Simulation summary

At the r2SCAN ΔSCF on r2SCAN+rVV10 geometries level, a surface Zn atom (bonded to 4 O; 1.3 Å below the adsorbate-free surface's top heavy atom) beside intact adsorbed H2S on hydroxylated wurtzite ZnO(0001), with 5.6 bridging OH per nm² (coverage 0.92 per nm²) (remark: its lab check passed, but had no case like this; the slab has an unscreened polarization field; the slab's own field lowers the top's lines by roughly 0.2 eV against the substrate's; its calibration, in a metal, may not carry over; at best metastable, as a reacted form is lower; a bond of the surface opens) shows a Zn 2p3/2 BE (vs. E_vac of the adsorbate-free surface, one-point calibration to experiment) of 1024.72 eV.